Formula	Case	Theory	Average Br-Hf bond length to the surface before the kick [angstrom]	Initial Bader charge of the Br recoil atom [e]	avg. Bader charge (bonded Hf neighbors, pre-kick) [e]
hydroxylated monoclinic HfO2(001), with 7.6 bridging OH per nm², then modified (OH replaced by Br: 3.8 per nm²)	recoil ejection of Br from the surface, kick along the outward normal to the Br atom, which has 2 Br-Hf bonds to the surface and lies 0.87 Å below the highest atom, 1.06 nm² cell at 0 K	r2SCAN	2.73	-0.65	2.54